DFT results

- cubic GeZrO3 (Pm-3m): PBE E_form -2.06 eV atom⁻¹
- monoclinic Ti4Nb4Si5Ge3 (Pm), +1.5% strain along [100], no Poisson relaxation: PBE DOS within ~0.4 eV of EF 0.558 states/eV per atom
- trigonal Ga3B3N5As (P3m1): rev-vdW-DF2 DOS within ~0.4 eV of EF 0.128 states/eV per atom
- hcp nickel, (0001) biaxial strain, ε = +3%: PBEsol (remark: without LO-TO splitting) top zone-centre optical mode 306 1/cm